ZrTaC2 (space group R-3m) was studied in PBEsol (remark: doubtful: it includes the strain energy of another functional's geometry), where its E_f equals -0.82 eV per atom.